Q: What does DFT (PBEsol) give for CoNiGe4 in R-3m, No. 166 (+1% uniaxial strain along [0001])?
A: The density of states N(E) averaged over approximately E_F ± 0.2 eV is 0.341 states/eV per atom, the ΔE vs. the undeformed cell is 0.528 meV/atom and the axial stress under uniaxial loading (tensile positive) is 1.219 GPa.

Q: What does DFT (PBEsol) give for BaCaTi2O6 in Fm-3m, No. 225 (+3% biaxial strain in the (110) plane, other dimensions held)?
A: The average distance from each atom to its closest neighbor is 2.146 Å, the minimum first-shell coordination distance d_min of Ca is 2.765 Å and the longest Ca–X distance (X = first-shell neighbor) is 2.848 Å.

Task: estimate the DFT (PBE) result for BiFe2AlO6 in R3, No. 146 (-0.8% biaxial strain in the (0001) plane).
Answer: conduction-band effective mass 1.71 m₀

Q: What does SevenNet-l3i5 (machine-learned potential) give for HgBiO2 in P63/mmc, No. 194?
A: The atomic volume is 20 Å3/atom.

Task: estimate the MACE-MPA-0 (machine-learned potential) result for Nb3CN2 in Pmmm, No. 47.
Answer: largest normal-mode wavenumber at the simulation cell's Brillouin-zone center 580.8 cm⁻¹ and total-energy difference E − E(ordered Pmmn) 14.67 meV/atom

Q: What does DFT-LDA give for InGa2As3 in Imm2?
A: The unit cell dimension a is 4.063 Å, the unit-cell edge length b is 12.19 Å, the unit-cell edge length c is 5.757 Å, the ρ is 5.579 g/cm³ and the average distance from each atom to its closest neighbor is 2.455 Å.

Q: What does DFT (PBE) give for ordered MgSe0.75Te0.25 in P3m1, No. 156?
A: The conduction-band effective mass is 0.20 m₀.

Task: estimate the PBE+D4 result for GaAlAsSb in P3m1, No. 156 (-1% biaxial strain in the (0001) plane).
Answer: hole effective mass (harmonic mean over directions) 0.139 m₀, ΔE vs. the undeformed cell 2.425 meV/atom and average in-plane stress (tensile positive) -1.482 GPa

Q: What does r2SCAN+D3(BJ) give for ZrSe2 in Pca21, No. 29?
A: The Voigt–Reuss–Hill shear modulus is 37.26 GPa, the aggregate Young's modulus Y (VRH) is 96.97 GPa, the ΔE relative to P21/c is 37.22 meV/atom, the VRH Poisson's ratio is 0.301 and the longitudinal wave velocity of the polycrystalline aggregate is 4.670 km/s.

Task: estimate the DFT (PBE) result for Cd3S2Se in P3m1, No. 156 (-3% biaxial strain in the (0001) plane, other dimensions held) (remark: without LO-TO splitting).
Answer: maximum zone-center phonon frequency (no LO-TO splitting) 301 cm⁻¹

Task: estimate the r2SCAN meta-GGA result for LaScO3 in P3m1, No. 156 (remark: doubtful: the cell is unstable against strain in DFT).
Answer: c11 195.4 GPa, c12 158.0 GPa, c13 79.85 GPa, c33 139.1 GPa and c44 64.45 GPa

Task: estimate the vdW-DF result for MgBi2TiO6 in R-3, No. 148 (-1.5% biaxial strain in the (0001) plane).
Answer: computed smallest direct gap 2.273 eV

Task: estimate the SevenNet-0 (machine-learned potential) result for ordered HgS0.5Se0.5 in R-3m, No. 166 (on the lattice of Pb2SSe).
Answer: c11 39.77 GPa, c12 26.29 GPa, c13 11.17 GPa, c33 51.14 GPa and c44 -6.04 GPa

Q: What does DFT (PBEsol) give for GeSi3 in R3m?
A: The lowest zone-centre optic mode frequency (negative when imaginary) is 89.59 cm⁻¹.

Q: What does r2SCAN meta-GGA give for HfWO5 in Pm, No. 6 (+1.5% biaxial strain in the (100) plane)?
A: The computed band gap is 0.5 eV.

Q: What does PET-MAD-S 1.6 (machine-learned potential) give for Ca4AsNbS8 in C2/m?
A: The Voigt–Reuss–Hill shear modulus is 25.70 GPa and the aggregate Young's modulus Y (VRH) is 67.04 GPa.